First-principles data

| formula | space group | system | functional | remark | result |
|---|---|---|---|---|---|
| K3AsP2 | #15 | - | r2SCAN | doubtful | directionally averaged hole effective mass (harmonic mean) 2.232 m₀ |
| NiAs-type BaO | P63/mmc | -3% biaxial strain in the (10-10) plane, other dimensions held | HLE16 | - | directionally averaged hole effective mass (harmonic mean) 1.116 m₀ |
| BaBi2Ga2O7 | R32 | on the lattice of BaBi2Al2O7 | r2SCAN | - | directionally averaged hole effective mass (harmonic mean) 1.303 m₀ |
| AsOF | P21 | - | rVV10 | - | directionally averaged hole effective mass (harmonic mean) 1.817 m₀ |
| LiLuS2 | #166 | -4.5% biaxial strain parallel to (0001) | PBEsol | - | directionally averaged hole effective mass (harmonic mean) 0.484 m₀; strain energy Es 37.87 meV per atom; ⟨σ∥⟩ (tension positive) -7.695 GPa |
| Ag3GeF7 | R3m | - | r2SCAN | doubtful | directionally averaged hole effective mass (harmonic mean) 3.922 m₀ |
| RbIrS2 | #194 | - | SCAN | - | directionally averaged hole effective mass (harmonic mean) 0.871 m₀ |
| CdBi2S4 | #12 | - | optB88-vdW | - | directionally averaged hole effective mass (harmonic mean) 0.815 m₀ |
| C4H4GaI3N2 | #2 | -0.8% biaxial strain parallel to (001) | rVV10 | doubtful | directionally averaged hole effective mass (harmonic mean) 1.721 m₀ |
| C6H2F2N2O | #19 | - | LDA | doubtful | directionally averaged hole effective mass (harmonic mean) 7.810 m₀ |
| RbKCuP | #11 | - | HSE06 | doubtful | directionally averaged hole effective mass (harmonic mean) 2.502 m₀ |
| Li6PO5I | #216 | +3% biaxial (001) strain at constant perpendicular cell length | r2SCAN | doubtful | directionally averaged hole effective mass (harmonic mean) 3.802 m₀ |